{"compound": "SiBr3CH3 adsorbed on the (10-12) facet of NbSi2 with Si as the terminating layer", "method": "RPBE//rev-vdW-DF2", "remark": "the same calculation in rev-vdW-DF2 missed its lab check", "adsorption energy (negative if bound) [eV]": 0.37, "formation energy (against CH4(g), SiH4(g), HBr(g) and H2(g)) [eV]": -1.49}
{"compound": "wurtzite AlN with 25% Mg and 12.5% Ta on the cation sublattice", "system": "(0001) film, εxx = εyy = -1%, single SQS cell (Al30Mg12Ta6N48)", "method": "r2SCAN+rVV10", "effective coordination number of Al": 3.9, "mean bond length of Al [Å]": 1.889, "effective coordination number of Ta": 3.9, "mean bond length of Ta [Å]": 1.942, "effective coordination number of Mg": 3.9, "mean bond length of Mg [Å]": 2.033}
{"compound": "pristine Ru(0001)", "system": "reaction HfCl4 → HfCl3* + Cl* at a full inhibitor layer of trichloro(propyl)silane (bound by Si(nPr)Cl3 → SiC3H7Cl* + 2 Cl*; 1.3 per nm²), surface cell area 1.57 nm²", "method": "r2SCAN+rVV10", "remark": "not checked against measurements; the inhibitors move aside, over an unknown barrier", "reaction energy (from the separated reactants to the adsorbed products) [eV]": -2.84}
{"compound": "gas-phase dissociation TiCl3(OiPr)⁻ → TiCl3 + OiPr⁻", "method": "ωB97M-V//ωB97X-D3(BJ)", "remark": "not checked against measurements", "dissociation energy at 0 K [eV]": 4.63}
{"compound": "elementary step N2* → 2N* on Mo(110) with a F precoverage of 10.7 × 10¹⁴ atoms/cm²", "system": "supercell area of 1.12 nm²", "method": "rev-vdW-DF2", "remark": "this method missed its lab check on clean surfaces' barriers; the layer has a lower arrangement that the search missed; the layer rearranges into a higher form than its reference, and a lower one may exist; any barrier to entering the layer is left out", "energy of the transition state relative to the gas-phase reactant [eV]": -0.26}
{"compound": "fluorinated α-phase Al2O3(0001) with 15.3 F per square nanometre", "system": "reaction AlCl3* → Al vacancy + AlCl3(g) at a top Al atom (originally bonded to 3 O and 3 F), 1.37 nm² supercell", "method": "RPBE//r2SCAN+rVV10", "remark": "not checked against measurements; a state may be metastable", "desorption energy of the etch product [eV]": -1.31}
{"compound": "wurtzite AlN with 12.5% Ga and 12.5% Lu on the cation sublattice", "system": "zero pressure, one Al36Ga6Lu6N48 SQS, single-domain state", "method": "LDA", "remark": "not checked against measurements", "elastic constant C11 [GPa]": 337, "elastic constant C12 [GPa]": 142, "elastic constant C13 [GPa]": 124, "elastic constant C33 [GPa]": 304, "elastic constant C44 [GPa]": 97}
{"compound": "hexagonal GaN", "system": "Hg substitutional on Ga, growth conditions chosen to minimise the dopant's formation energy, chemical potentials of 0 eV (Hg) and -0.27 eV (Ga) referenced to the elements", "method": "r2SCAN with HSE06 band edges", "remark": "not converged with the cell's size; the defect may not keep this charge in a larger cell; not checked against measurements", "formation energy with Fermi level at valence band top (charge +1) [eV]": 5.42}
{"compound": "intermetallic Al3Zr", "space_group": "Pm-3m, #221", "system": "Zr on the Al site", "method": "r2SCAN", "relaxation volume (216-site supercell) [Å³]": 11.7, "distance from the defect atom to the nearest Al atom [Å]": 2.88, "Bader charge of the Zr defect atom [e]": 0.63}
{"compound": "gas-phase abstraction Ir(EtCp)(cod) + H → Ir(cyclo[C(CH2CH2)CHCHCHCH])(cod) + H2", "system": "cod: 1,5-cyclooctadiene", "method": "PBE0-D3(BJ)//ωB97X-D3(BJ)", "remark": "the same calculation in ωB97M-V missed its lab check on activation energies", "activation enthalpy at 298 K (from separated reactants, doublet path) [kJ/mol]": 24.6}
{"compound": "otherwise H-terminated Ge(001)-(2×1)", "system": "reaction Br* + H* → HBr(g) (recombinative desorption) at the two atoms of one dimer (Ge-Br and Ge-H), 2.56 nm² supercell", "method": "r2SCAN+rVV10", "zero-point correction to the reaction energy (to the separated products) [eV]": -0.07}
{"compound": "Cl-passivated Si(001)-(2×1) with rebonded SB step edges", "system": "reaction GeH4(g) + Cl* → H* + GeH3Cl(g) (exchange with a surface group; the two bonds swap partners) at a surface Si atom that is rebonded to a step, 4.73 nm² supercell", "method": "r2SCAN+rVV10", "length of the new H-Si bond in the product [Å]": 1.49}
{"compound": "amorphous SiO2 with 4.1 OH per nm²", "system": "reaction O-H* + Hf(NO3)4 → O-Hf(NO3)3* + HNO3, 1.45 nm² cell, gas at 10 Pa", "method": "transition-state theory on HSE06-D3(BJ)//r2SCAN+rVV10", "remark": "r2SCAN+rVV10 missed its lab check on sticking probabilities; one patch of a glass that a learned potential made; the slab has a lower form", "Arrhenius activation energy of the reaction from the adsorbed state (250 °C) [eV]": 1.12, "log10 of the rate constant of the reaction from the adsorbed state in s⁻¹ (250 °C)": 3.8, "log10 of the reverse rate constant in s⁻¹ (250 °C)": 7.8, "log10 of the reaction probability per collision (250 °C)": -4.0}
{"compound": "rupture of the silicon-silicon bond in SiH(OSiH3)2-SiH3 (a molecular model of native oxide on Si) on attack by the HF2⁻ ion in water", "system": "3 added explicit waters, c(etchant) = 1 mol/L, along the associative path", "method": "ωB97M-V/C-PCM//B3LYP-D4", "remark": "this method missed its lab check; rough, as its top isn't a saddle", "Gibbs energy barrier at 25 °C (largest rise from the reactants or any minimum reached first) [kJ/mol]": 62.3, "log10 of the Eyring rate per bond in s⁻¹ (25 °C, 1 mol/L of etchant)": 1.9}
{"compound": "Ag(111) whose terrace holds 3.5 F atoms per nm²", "system": "etch step *AgF + *F → AgF2(g) (the Ag is an adatom, and takes F from the terrace), 1.15 nm² supercell", "method": "r2SCAN+rVV10", "remark": "not checked against measurements; a lower path may exist; the open-shell product is less sure", "overall barrier (largest rise from any state to a later one, desorption included) [eV]": 3.74}
{"compound": "Pt in place of one Ta atom 4.0 Å below the Al-terminated Al3Ta(110) surface", "method": "r2SCAN+rVV10 on rescaled rev-vdW-DF2 geometries", "remark": "the same calculation in rev-vdW-DF2 missed its lab check on pure metals", "substitution energy (Pt taken from solid Pt, Ta returned to solid Ta) [eV]": -0.05}
{"compound": "a-InGaZnO4 (low density, 4.75 g/cc)", "system": "In atom (neighbours O at 2.09, 2.09, 2.14, 2.16 and 2.52 Å; nearest metal Ga at 3.12 Å; 2.36 Å from the defect) at an O vacancy holding one H (charge 0; as H on metal; the missing O was bonded to 2 In and 1 Ga; nearest metals Ga at 1.8 Å, In at 2.2 Å, In at 2.4 Å, Ga at 3.3 Å and Zn at 3.3 Å)", "method": "r2SCAN", "remark": "a learned potential made the glass; it may ionize in a larger cell; this form is never the stable one in HSE06", "net s spin on the atom (in its PAW sphere) [electrons]": 0.027, "net p spin on the atom (in its PAW sphere) [electrons]": 0.008, "net d spin on the atom (in its PAW sphere) [electrons]": 0.002}
{"compound": "gaseous SiBr2", "system": "N2 bath gas at 100 Pa, reactant at 10 Pa", "method": "unimolecular rate theory on ωB97M-V//PBE0-D3(BJ)", "remark": "this method missed its lab check on main-group rates", "log10 of an upper bound on the total one-step unimolecular decomposition rate in s⁻¹ (100 °C)": -39.8, "log10 of an upper bound on the total one-step unimolecular decomposition rate in s⁻¹ (200 °C)": -29.4, "log10 of an upper bound on the total one-step unimolecular decomposition rate in s⁻¹ (300 °C)": -22.6, "log10 of an upper bound on the total one-step unimolecular decomposition rate in s⁻¹ (400 °C)": -17.9}
{"compound": "a-HfO2 (6.7 OH/nm²)", "system": "reaction O-H* + B2H6 → O-B2H5* + H2, surface cell area 1.19 nm²", "method": "optB88-vdW//r2SCAN+rVV10", "remark": "not checked against measurements; one patch of a glass that a learned potential made; other bonds change too", "reaction energy (from the separated reactants to the adsorbed products) [eV]": -0.73, "reaction energy (from the separated reactants to the separated products) [eV]": -0.63, "desorption energy of the gaseous product [eV]": 0.10}
{"compound": "initially bare monoclinic ZrO2(-111), after adsorbing 6.8 HBr per nm²", "system": "1.33 nm² cell", "method": "r2SCAN+rVV10", "remark": "a rebuilt layer, which a real surface needn't reach", "mean Bader charge (added Br bonded to 1 Zr) [e]": -0.63, "mean Br-Zr bond length (added Br bonded to 1 Zr) [Å]": 2.751}
{"compound": "first intermediate in the aqueous cleavage of the Si-O bond of SiF3-OSi(OH)3 (a cluster model of SiO2) by water", "system": "3 further explicit waters, in pure water, associative path; at this point: adduct", "method": "ωB97M-V/SMD//B3LYP-D4", "Si-O Wiberg bond order (bond to the leaving group)": 0.70, "intrinsic atomic orbital charge on the central Si [e]": 2.05, "intrinsic atomic orbital charge on the leaving O [e]": -1.03}
{"compound": "loss of H⁻ from CHFBr on gas-phase electron attachment to leave neutral CFBr", "method": "r2SCAN-D4//ωB97X-D3(BJ)", "remark": "not checked against measurements", "thermochemical threshold energy at 0 K [eV]": 2.71}
{"compound": "ethylenediamine-mediated hydrolysis of the Si–O linkage in the SiO2 model compound Si(OH)F2-OSiH3 under aqueous conditions", "system": "3 extra explicit H2O, [etchant] = 1 M, associative alternative to the lowest pathway found", "method": "ωB97M-V/SMD//B3LYP-D4", "remark": "this method missed its lab check", "Gibbs energy barrier at 25 °C (largest rise from the reactants or any minimum reached first) [kJ/mol]": 53.9}
{"compound": "zinc-blende GeSi", "space_group": "F-43m, #216", "system": "Bi substitutional on Ge, ordered structure, +1 charge state", "method": "r2SCAN", "on-site force constant of Bi (in any direction) [eV/Å²]": 11.8}